Calculated properties

Within HSE06-D3(BJ)//r2SCAN+rVV10, the reaction O-H* + Ru(EtCp)2 → O-Ru(EtCp)* + EtCpH (Ru(EtCp)2 = bis(ethylcyclopentadienyl)ruthenium) at a full inhibitor layer of (diethylamino)trimethylsilane (bound by SiMe3(NEt2) + H* → SiC3H9* + C4H11N; 0.7 per nm²) on model SiOCH: methylated a-SiO$_{2}$, 2.8 Si-CH$_{3}$ nm⁻², 1.4 OH nm⁻² (simulation cell cross-section 1.45 nm²) (remark: not checked against measurements; one patch of a glass that a learned potential made; the slab may have a lower form) is found to have an energy of the transition state with respect to the separated reactants of 1.91 eV, a surface reaction barrier starting from the adsorbed state of 2.82 eV, a shift of the transition-state energy by the inhibitor, inhibited less uninhibited surface, each at its best site of 0.67 eV, a reaction energy before product desorption, relative to the separated reactants of 1.13 eV and an overall reaction energy, separated reactants to separated products of 2.37 eV.